Crystal & Space group & Functional & Remark & Mixing enthalpy with respect to P4/nmm YScTe and P4/nmm InScTe [meV/atom] \\
\hline
YIn3Sc4Te4 & I4mm & DFT (r2SCAN) & doubtful: the cell and its end members may not have kept one structure & 76.77 \\
Y3InSc4Te4 & I4mm & TM & doubtful: the cell and its end members may not have kept one structure & 45.63 \\